Calculated properties

GGA-PBEsol run on platinum silicide PtSi (space group P4/nmm, tetragonal) (remark: without LO-TO splitting) finished: highest Γ-point phonon frequency = 392 cm⁻¹
SOGGA11 run on calcium bismuth bromide Ca2BiBr (space group R-3m, rhombohedral) (remark: without LO-TO splitting) finished: highest Γ-point phonon frequency = 189 cm⁻¹
r²SCAN run on palladium antimonide PdSb2 (space group Pnnm, orthorhombic), +1.2% [010] uniaxial strain (remark: without LO-TO splitting) finished: highest Γ-point phonon frequency = 195 cm⁻¹
GGA-PBEsol run on GeSi5C6 (space group Pmm2, orthorhombic) (remark: without LO-TO splitting) finished: highest Γ-point phonon frequency = 892 cm⁻¹